Zr8Sn3Ge [P422] was studied in DFT (PBEsol), where its cell volume per atom equals 22 Å^3/atom.
Ge5SSe3Te [R3m] was studied in PBE0-1/3, where its cell volume per atom equals 24 Å^3/atom.
ZrNi2Cu [P4/mmm] was studied in DFT (r2SCAN), where its cell volume per atom equals 14 Å^3/atom.
ZnSnS2 [Pmc21] was studied in rVV10, where its cell volume per atom equals 26 Å^3/atom.
TiPd2 [I4/mmm] (-3% strain applied along the [001] axis) was studied in DFT (r2SCAN), where its cell volume per atom equals 15 Å^3/atom.
In2Al3P4Sb [R3m] (+1% (11-20) biaxial strain) was studied in GFN1-xTB (tight binding), where its cell volume per atom equals 24 Å^3/atom.
Within rev-vdW-DF2, bismuth selenide bromide (BiSeBr) [R3m] is found to have a cell volume per atom of 32 Å^3/atom.
Within r2SCAN+D4, AlGaTe5 [I-4] is found to have a cell volume per atom of 32 Å^3/atom.
CdInAsS [R3m] was studied in r2SCAN0, where its cell volume per atom equals 27 Å^3/atom.
CdGaAsS [R3m] was studied in HISS, where its cell volume per atom equals 24 Å^3/atom.
Within hybrid DFT (HSE06), Al5As2P3 [R3m] (+0.75% (0001) biaxial strain) is found to have a cell volume per atom of 22 Å^3/atom.
Within SevenNet-l3i5 (machine-learned potential), ZrV2Ga4 [I4/mmm] is found to have a cell volume per atom of 16 Å^3/atom.